Crystal & Symmetry & Method & Theoretical band-gap energy [eV] & observed \\
\hline
RbKPuO$_{4}$ & Cmcm & HSE & 2.52 & - \\
NaNbO$_{3}$ & Pnma & HSE & 3.42 & NaNbO3 (perovskite, Pbcm): band gap = 3.3 eV \\